{"compound": "C5H3Cl2HgI2P", "space_group": "C2/c", "method": "r2SCAN+D3(BJ)+SOC", "volume per atom [Å³ per atom]": 21}
{"compound": "YNi2Mg3", "space_group": "P6/mmm", "method": "r2SCAN", "volume per atom [Å³ per atom]": 18}
{"compound": "Ga4In3NAs6", "space_group": "R3m", "method": "r2SCAN", "volume per atom [Å³ per atom]": 24}
{"compound": "Sn2MgSe3", "space_group": "C2/m", "system": "Immm order", "method": "r2SCAN", "volume per atom [Å³ per atom]": 25}
{"compound": "ordered Mg0.4Hg0.6Te", "space_group": "I-4m2", "method": "PET-OMat-S+D3(BJ) (machine-learned potential)", "volume per atom [Å³ per atom]": 34}
{"compound": "SnCdK2I6", "space_group": "R3", "system": "-2% biaxial strain in the (0001) plane", "method": "r2SCAN", "volume per atom [Å³ per atom]": 42}
{"compound": "TiSrH4", "space_group": "R-3m", "method": "PET-MAD-S 1.6 (machine-learned potential)", "volume per atom [Å³ per atom]": 11}
{"compound": "Co4V3NbSi4", "space_group": "Pm", "method": "r2SCAN", "volume per atom [Å³ per atom]": 12}
{"compound": "WMoRuCo", "space_group": "Pmm2", "method": "OFR2", "volume per atom [Å³ per atom]": 14}
{"compound": "Tl4AsP3S8Se8", "space_group": "C2", "method": "PET-OMat-S (machine-learned potential)", "volume per atom [Å³ per atom]": 30}
{"compound": "LuCuO2", "space_group": "R-3m", "system": "-2.4% uniaxial strain along [1-100]", "method": "PBEsol", "volume per atom [Å³ per atom]": 14}
{"compound": "Cs2PdS2", "space_group": "Cmc21", "system": "-3.6% biaxial strain in the (100) plane", "method": "PBEsol", "volume per atom [Å³ per atom]": 27}